DD-PBE0 on HSE06 geometries run on AlN, defect pair of an Y substitutional on Al and an Al-site vacancy, charge -1, spin 1, about Cs symmetry, nucleus: Al with 4 N at 1.86 to 1.90 Å, 1.86 Å from the atom with the most spin, mean of 2 alike (remark: the isotropic part lacks core polarization) finished: ²⁷Al isotropic hyperfine coupling constant = -13.4 MHz, ²⁷Al anisotropic hyperfine constant b (A∥ = a + 2b) = 0.60 MHz